First-principles data

Pt₂AgAu [R3̄m, rhombohedral], 197Au Mössbauer spectroscopy | r2SCAN meta-GGA | quadrupole splitting (Au): -0.22 mm/s | field gradient Vzz (Au): -2.09 ×10²¹ V/m² | field gradient's asymmetry (Au): 0.00
Cs₄AuCl₃ [Cmmm, orthorhombic], 197Au Mössbauer spectroscopy | r2SCAN+rVV10 | quadrupole splitting (Au): 0.06 mm/s | field gradient Vzz (Au): 0.52 ×10²¹ V/m² | field gradient's asymmetry (Au): 0.97
LaAuGa₃ [Cmcm, orthorhombic], 197Au Mössbauer spectroscopy | r2SCAN meta-GGA | quadrupole splitting (Au): 0.29 mm/s | field gradient Vzz (Au): 2.58 ×10²¹ V/m² | field gradient's asymmetry (Au): 0.66
Y₃Rh₂Ir [P3̄m1, trigonal], 193Ir Mössbauer spectroscopy | r2SCAN meta-GGA | quadrupole splitting (Ir): 0.07 mm/s | field gradient Vzz (Ir): 0.44 ×10²¹ V/m² | field gradient's asymmetry (Ir): 0.00
RbAuH4 [C2/c], 197Au Mössbauer spectrum | r2SCAN meta-GGA | quadrupole splitting (Au): 10.23 mm/s | field gradient Vzz (Au): 96.5 ×10²¹ V/m² | field gradient's asymmetry (Au): 0.01
Cs8Au2S3 [Cmmm], 197Au Mössbauer spectrum | r2SCAN+rVV10 | quadrupole splitting (Au): -0.31 mm/s | field gradient Vzz (Au): -2.89 ×10²¹ V/m² | field gradient's asymmetry (Au): 0.25
IrCuGaAl [Cmme, orthorhombic], 193Ir Mössbauer spectroscopy | r2SCAN meta-GGA | quadrupole splitting (Ir): -0.38 mm/s | field gradient Vzz (Ir): -2.48 ×10²¹ V/m² | field gradient's asymmetry (Ir): 0.16
Cs₂IrF₆ [P3̄m1, trigonal], 193Ir Mössbauer spectroscopy | r2SCAN meta-GGA | quadrupole splitting (Ir): 6.81 mm/s | field gradient Vzz (Ir): 44.2 ×10²¹ V/m² | field gradient's asymmetry (Ir): 0.00
K₂AuBi [Cmcm, orthorhombic], 197Au Mössbauer spectroscopy | r2SCAN+rVV10 | quadrupole splitting (Au): -4.51 mm/s | field gradient Vzz (Au): -42.5 ×10²¹ V/m² | field gradient's asymmetry (Au): 0.04
Ba5Au2Sn [I4/mcm], 197Au Mössbauer spectrum | r2SCAN meta-GGA | quadrupole splitting (Au): 1.96 mm/s | field gradient Vzz (Au): 16.3 ×10²¹ V/m² | field gradient's asymmetry (Au): 0.94
Sr₂AuSi [Amm2, orthorhombic], 197Au Mössbauer spectroscopy | r2SCAN meta-GGA | quadrupole splitting (Au): -4.51 mm/s | field gradient Vzz (Au): -42.4 ×10²¹ V/m² | field gradient's asymmetry (Au): 0.06
Zr4NiAu [P4/mcc], 197Au Mössbauer spectrum | r2SCAN meta-GGA | quadrupole splitting (Au): -0.26 mm/s | field gradient Vzz (Au): -2.44 ×10²¹ V/m² | field gradient's asymmetry (Au): 0.00